[DFT (r2SCAN)] Zr2Fe2GeSb (I-42d): formation energy = -0.36 eV/atom
[hybrid DFT (HSE06)] CrAlF₆ (P4/mmm), parallel magnetic moments: largest on-site spin moment = 2.378 μ_B
[DFT (LDA)] Cs₃CuGe₄ (Pmmn) (remark: doubtful: it includes the strain energy of another functional's geometry): formation energy = -0.22 eV/atom
[DFT (r2SCAN)] Gd₃SbO₃ (C2/m) (remark: not the ground state): total magnetic moment per atom = 3.00 μB per atom
[DFT (r2SCAN)] PdAg4Zn4 (I4/mmm): atomic volume = 15.5 Å3/atom
[hybrid DFT (HSE06)] La₂NiAlO₆ (R-3) (remark: doubtful: it includes the strain energy of another functional's geometry): formation energy = -2.83 eV/atom
[DFT-PBEsol] Ti₂FeCo₂ (Immm), +2% strain applied along the [001] axis: electronic density of states near the Fermi level (within about 0.2 eV) = 1.273 states/eV per atom, spin polarization P close to the Fermi level = -16.22 %, largest on-site spin moment = 1.558 μ_B, strain-induced change in total energy = 2.165 meV per atom, uniaxial normal stress (compression negative) = 2.752 GPa
[r²SCAN+D4] C₁₇H₂₂B₁₀ (P-1), P = 2 GPa (remark: doubtful): directional harmonic mean hole mass ⟨1/mh*⟩⁻¹ = 3.184 m0
[rVV10] Si₂HCl₅ (P2₁/c): compression modulus = 9 GPa
[DFT-PBEsol] vacancy-ordered double perovskite cesium hexaiodoplatinate, +1.5% (111) biaxial strain: me* = 0.35 m0
[HISS] Sr₅Ag (P4/mmm), +1% (100) biaxial strain: calculated energy gap = 0.00 eV
[DFT-PBEsol] TaNi3AlGa (P4mm): calculated energy gap = 0.00 eV
[MACE-MPA-0 (machine-learned potential)] K₂Hg₂STeSe (Cm) (remark: without LO-TO splitting): maximum zone-center phonon frequency (no LO-TO splitting) = 254 cm^-1
[PET-OMat-S (machine-learned potential)] Ti₂RuRhCo₂Al₂ (P-4m2): C44 = 108.2 GPa, isotropic Poisson ratio (VRH) = 0.296, longitudinal acoustic velocity (polycrystalline average) = 6.511 km/s, S-wave velocity of the polycrystalline material = 3.504 km/s, Debye temperature from elastic constants = 492.0 K
[AM05] TiCuNiGa (F-43m): atomic volume = 12.6 Å3/atom
[SCAN+rVV10] BaGdS₂ (R-3m), -2.4% (0001) biaxial strain: electronic density of states near the Fermi level (within about 0.2 eV) = 0.365 states/eV per atom, avg. Fermi velocity vF = 6.179 10⁵ m/s, spin polarization P close to the Fermi level = -0.98 %, largest on-site spin moment = 6.909 μ_B